Formula  Space group  Case  Method  Remark  top zone-centre optical mode [cm⁻¹]
tin titanium telluride (SnTi3Te8)  No. 81  -  SevenNet-0 (machine-learned potential)  doubtful: it relaxed to a cell whose proportions differ from the given one's by over 8%; without LO-TO splitting  170
Cd2SSe  No. 123  -1.6% strain applied along the [001] axis  MACE-MPA-0 (machine-learned potential)  without LO-TO splitting  204